First-principles data

ordered AlTeBr0.25Cl0.25I0.5 (space group P1, no. 1) by HSE06+D3(BJ) -> hole effective mass (harmonic mean over directions) 0.530 mₑ, Γ-point frequency of the computational cell's topmost phonon branch 522.7 1/cm, mixing enthalpy with respect to Cm Al2Te2ClI and Cm Al2Te2BrI 0.344 meV per atom
Ca2MgO3 (space group P-3m1) by r²SCAN -> hole effective mass (harmonic mean over directions) 0.945 mₑ